Calculated properties

At the HISS level, PtTi3C2 (No. 194) shows a density of states within about 0.4 eV of the Fermi level of 0.363 states/eV per atom.
According to PBEsol, the neutral Sn vacancy (V_Sn) in SnCu2MgTe4 (No. 111) (32-atom supercell) has a density of states within about 0.4 eV of the Fermi level of 0.517 states/eV per atom.
At the AM05 level, MnTa3 (No. 223) shows a density of states within about 0.4 eV of the Fermi level of 1.081 states/eV per atom.
At the PBEsol level, W at the Nb position (W_Nb) in Ru3NbSi2 (No. 123) (substituted fraction x = 1/4) shows a density of states within about 0.4 eV of the Fermi level of 0.530 states/eV per atom.
According to r2SCAN, Pt3RuLa2P4 (No. 115) has a density of states within about 0.4 eV of the Fermi level of 0.443 states/eV per atom.
According to PBEsol, In at the Ga position (In_Ga) in GaZr4Si (No. 97) (substituted fraction x = 1/4) has a density of states within about 0.4 eV of the Fermi level of 0.830 states/eV per atom.
At the vdW-DF-cx level, Ge at the Ga position (Ge_Ga) in Sn6GaBa2 (No. 225) (substituted fraction x = 1/4) shows a density of states within about 0.4 eV of the Fermi level of 0.515 states/eV per atom.
At the HSE06+D3(BJ) level, P substituting for S (site 4 of 10) in Hf2Zr2NbS10 (P3m1) (1 in 30) shows a density of states within about 0.4 eV of the Fermi level of 0.235 states/eV per atom.